DFT results

Compound & System & Theory & Result \\
\hline
gaseous Nb(O)HEt2⁻ & doublet, rearranged, anion of: diethylhydridooxoniobium & ωB97X-D3(BJ) & Hirshfeld charge on Nb 0.50 e; Hirshfeld charge on O -0.53 e; Hirshfeld N$_α$ − N$_β$ for the Nb atom 0.85; Hirshfeld N$_α$ − N$_β$ for the O atom -0.01 \\
gaseous NbF4(OiPr)⁻ & doublet, anion of: tetrafluoro(isopropoxo)niobium & ωB97X-D3(BJ) & Hirshfeld charge on Nb 0.79 e; lowest F Hirshfeld atomic charge -0.40 e; highest Hirshfeld charge on any F atom -0.33 e; Hirshfeld charge on the isopropoxide ligand -0.35 e; Hirshfeld N$_α$ − N$_β$ for the Nb atom 0.82; lowest Hirshfeld spin population on a single F atom 0.01 \\
gaseous NbCl5(thf) & name: pentachloro(tetrahydrofuran)niobium & ωB97X-D3(BJ) & Hirshfeld charge on Nb 0.72 e; lowest Cl Hirshfeld atomic charge -0.21 e; highest Hirshfeld charge on any Cl atom -0.13 e; Hirshfeld charge on the oxolane ligand 0.22 e \\